- ordered W0.5Mo0.5Se0.5Te0.5S [#156]: HSE06@PBE calculated band gap 1.04 eV
- GaSb, (110) film, about 11 Å thick, with P for the outermost Sb: DFT (PBEsol) (remark: doubtful: the gap is so narrow that the bands may be crossed or inverted) calculated smallest direct gap 0.231 eV
- Cu3SbSe4 [I-42m], neutral Sb-on-Cu antisite (site 1 of 2), 32-atom cell, from the pure elements: DFT (r2SCAN) defect formation energy 2.09 eV
- white tin (Sn), (101)-oriented surface, 11.3 Å film: DFT (PBEsol) (remark: doubtful: it includes the strain energy of another functional's geometry) surface energy 0.46 J/m² [lab value: Sn (I41/amd): mean surface energy = 0.68 J/m² (polycrystal)]
- InGaNAs [#156], (11-20)-oriented surface, 5.6 Å film: DFT (PBEsol) calculated band gap 0.25 eV
- Heusler VMn2Al [#225], indium dopant on an aluminum site (In_Al), 1 in 8: DFT (PBE) (remark: doubtful) lattice constant a 5.845 Å, mean distance from the doped site to its 8 nearest neighbours 2.605 Å, change in volume per atom 1.717 %
- quartz-type GeO2, (0001)-oriented surface, 5.6 Å film: rigid-ion Morse (force field) surface energy 2.29 J/m²
- ordered Ta1.5Nb0.5O5 [#6], neutral oxygen-site vacancy (VO) (site 7 of 10), 28-atom cell, from the pure elements: SevenNet-l3i5+D3(BJ) (machine-learned potential) defect formation energy 5.29 eV
- Nb [Im-3m], W substituting for Nb, 1 in 32: SevenNet-0 (machine-learned potential) substitution energy -0.28 eV
- CoNiSi4 [#59], antimony dopant on a silicon site (SbSi) (10-fold site), 1 in 16: DFT (PBE) density of states within about 0.4 eV of the Fermi level 0.183 states/eV per atom
- ZrNi4As2 [#136]: DFT (PBE) density of states within about 0.4 eV of the Fermi level 0.719 states/eV per atom
- NbSnS4 [#10]: PBE+D3(BJ) mean distance from S to its 3 nearest neighbours 2.539 Å
- YTlGe [#63], (010)-oriented surface, 5.2 Å film: DFT (PBE) calculated band gap 0.00 eV
- Ti2AlC MAX phase [#194], neutral antisite aluminum on the carbon sublattice (AlC), 32-atom cell: DFT (PBEsol) density of states within about 0.4 eV of the Fermi level 0.478 states/eV per atom
- ordered Si0.5Sn0.5 [#44], (100)-oriented surface, 8.4 Å film, hydrogen-capped: vdW-DF-cx ionization potential 4.63 eV
- wurtzite MgTe [P63mc], (11-20) surface, 11.5 Å film: DFT (PBE) calculated band gap 2.60 eV [lab value: bulk MgTe (β, wurtzite, P63mc): band gap = 3.49 eV (direct)]
- TiPt2S2Se4 [#156], neutral antisite selenium on the platinum sublattice (SePt) (next to 3 S and 3 Se), 36-atom cell: rev-vdW-DF2 density of states within about 0.4 eV of the Fermi level 0.322 states/eV per atom
- CaMg2 [#194]: DFT (r2SCAN) density of states within about 0.4 eV of the Fermi level 0.617 states/eV per atom
- CoPd [#166]: DFT (PBE) density of states within about 0.2 eV of the Fermi level 1.172 states/eV per atom, mean Fermi velocity 3.371 10⁵ m/s, spin polarisation near the Fermi level -75.78 %, largest spin moment on one atom 2.024 μB [lab value: CoPd (phase not stated): ordered moment = 2 μB (for Co, neutron diffraction)]
- ordered MoSe0.5Te1.5 [#156], neutral tellurium-site vacancy (VTe) (site 1 of 3), 24-atom cell: rev-vdW-DF2 mean outward shift of the defect site's first shell of neighbours -0.046 Å, largest shift of a host atom 0.069 Å
- CaZn2Sb2 [#164], aluminum dopant on a zinc site (AlZn), 1 in 12: DFT (PBE) density of states within about 0.4 eV of the Fermi level 0.136 states/eV per atom
- ordered AlSb0.25As0.75 [#111], silicon dopant on an aluminum site (SiAl), under +1.5% of biaxial strain in the (001) plane, 6.25% Si: DFT (LDA) calculated widest gap near the Fermi level 0.439 eV, calculated gap between filled and empty levels 0.000 eV
- RuCuAl2 [#67], (110)-oriented surface, 8.6 Å film: DFT (PBEsol) mean distance to the nearest neighbour 2.503 Å, distance between the film's outermost nuclei 6.662 Å, shortest distance between two atoms 2.468 Å
- HfZrO4 [I41/a], (110) surface, 7.1 Å film: DFT (PBE) calculated band gap 3.62 eV